[PBEsol on r²SCAN+rVV10 geometries] TiO2 in the rutile structure with Ti partially replaced by In and W (2 and 1, respectively, in 16 formula units), space group P1, lowest-energy configuration sampled, fully relaxed at zero pressure, a ≤ b in the parent rutile frame (remark: not checked against measurements; the rutile cell can't hold a distortion that may lower it): mean Born effective charge of Ti along a = 5.91 e, mean Born effective charge of Ti along b = 5.94 e, mean Born effective charge of Ti along c = 7.18 e, mean Born effective charge of In along a = 3.89 e, mean Born effective charge of In along b = 3.86 e, mean Born effective charge of In along c = 3.98 e
[PBEsol on r²SCAN+rVV10 geometries] anatase TiO2 with 1 Lu for Ti and 1 Ta for Ti in 16 formula units, lowest arrangement found, stress-free, space group Pm, the ideal anatase cell's axes a ≤ b (remark: not checked against measurements): mean Born effective charge of Ti along a = 6.43 e, mean Born effective charge of Ti along b = 6.49 e, mean Born effective charge of Ti along c = 5.55 e, mean Born effective charge of Lu along a = 4.31 e, mean Born effective charge of Lu along b = 4.20 e, mean Born effective charge of Lu along c = 4.20 e
[PBEsol on r²SCAN+rVV10 geometries] Na/Ta co-doped BaTiO3 perovskite (2 Na replacing Ba and 2 Ta replacing Ti per 8 f.u.), one fully relaxed SQS supercell, Cm symmetry, a_pc ≤ b_pc ≤ c_pc (remark: not checked against measurements): mean Born effective charge of Ti along a = 6.47 e, mean Born effective charge of Ti along b = 6.47 e, mean Born effective charge of Ti along c = 5.82 e, mean Born effective charge of Ta along a = 8.07 e, mean Born effective charge of Ta along b = 8.07 e, mean Born effective charge of Ta along c = 7.71 e